Computed values

TiTa5Ru6 in Immm by r2SCAN meta-GGA -> plasma energy 3.82 eV, RMS Fermi velocity 3.29 ×10⁵ m/s, ρλ 12.4 ×10⁻¹⁶ Ω m², minimum plasma energy ħω_p 3.39 eV, ωp,max 4.21 eV, ρλ along the most favorable axis 9.21 ×10⁻¹⁶ Ω m²
Ca3Au2Si4 in C2/m by r2SCAN meta-GGA -> plasma energy 3.71 eV, RMS Fermi velocity 5.69 ×10⁵ m/s, ρλ 22.1 ×10⁻¹⁶ Ω m², minimum plasma energy ħω_p 2.07 eV, ωp,max 4.90 eV, ρλ along the most favorable axis 13.5 ×10⁻¹⁶ Ω m²
Cu3Ag2Au4 in C2/m by r2SCAN meta-GGA -> plasma energy 7.71 eV, RMS Fermi velocity 11.5 ×10⁵ m/s, ρλ 9.79 ×10⁻¹⁶ Ω m², minimum plasma energy ħω_p 7.39 eV, ωp,max 8.03 eV, ρλ along the most favorable axis 9.12 ×10⁻¹⁶ Ω m²
tetragonal Ba2Zn5In3 in P-4m2 by r2SCAN meta-GGA -> plasma energy 4.21 eV, RMS Fermi velocity 6.05 ×10⁵ m/s, ρλ 18.9 ×10⁻¹⁶ Ω m², minimum plasma energy ħω_p 3.55 eV, ωp,max 4.51 eV, ρλ along the most favorable axis 16.0 ×10⁻¹⁶ Ω m²
CaNi4Ge2 in P42/mnm by r2SCAN meta-GGA -> plasma energy 3.48 eV, RMS Fermi velocity 3.35 ×10⁵ m/s, ρλ 15.4 ×10⁻¹⁶ Ω m², minimum plasma energy ħω_p 2.67 eV, ωp,max 4.69 eV, ρλ along the most favorable axis 9.17 ×10⁻¹⁶ Ω m²
orthorhombic Ta6W5Mn in Immm by r2SCAN meta-GGA -> plasma energy 4.60 eV, RMS Fermi velocity 4.45 ×10⁵ m/s, ρλ 11.2 ×10⁻¹⁶ Ω m², minimum plasma energy ħω_p 4.02 eV, ωp,max 5.46 eV, ρλ along the most favorable axis 7.92 ×10⁻¹⁶ Ω m²
PdAu8In2 in C2/m by r2SCAN meta-GGA -> plasma energy 6.96 eV, RMS Fermi velocity 10.5 ×10⁵ m/s, ρλ 11.1 ×10⁻¹⁶ Ω m², minimum plasma energy ħω_p 6.33 eV, ωp,max 7.57 eV, ρλ along the most favorable axis 9.54 ×10⁻¹⁶ Ω m²
orthorhombic Ca3Ni6Sb4As2 in Immm by r2SCAN meta-GGA -> plasma energy 3.91 eV, RMS Fermi velocity 4.89 ×10⁵ m/s, ρλ 16.8 ×10⁻¹⁶ Ω m², minimum plasma energy ħω_p 2.54 eV, ωp,max 4.91 eV, ρλ along the most favorable axis 11.5 ×10⁻¹⁶ Ω m²
orthorhombic La5GaBi2 in Pbam by r2SCAN+rVV10 -> plasma energy 1.77 eV, RMS Fermi velocity 2.17 ×10⁵ m/s, ρλ 38.1 ×10⁻¹⁶ Ω m², minimum plasma energy ħω_p 1.49 eV, ωp,max 1.96 eV, ρλ along the most favorable axis 32.0 ×10⁻¹⁶ Ω m²
orthorhombic Hf2Zn3 in Cmcm by r2SCAN meta-GGA -> plasma energy 3.85 eV, RMS Fermi velocity 3.96 ×10⁵ m/s, ρλ 14.2 ×10⁻¹⁶ Ω m², minimum plasma energy ħω_p 2.27 eV, ωp,max 4.99 eV, ρλ along the most favorable axis 9.62 ×10⁻¹⁶ Ω m²
Fe5Co3 in Im-3m by r2SCAN meta-GGA -> plasma energy 6.13 eV, RMS Fermi velocity 8.61 ×10⁵ m/s, ρλ 13.6 ×10⁻¹⁶ Ω m², transport spin polarization 95 %
tetragonal CaNi4In2 in I4/mcm by r2SCAN meta-GGA -> plasma energy 3.29 eV, RMS Fermi velocity 3.07 ×10⁵ m/s, ρλ 15.1 ×10⁻¹⁶ Ω m², minimum plasma energy ħω_p 2.68 eV, ωp,max 4.25 eV, ρλ along the most favorable axis 8.80 ×10⁻¹⁶ Ω m²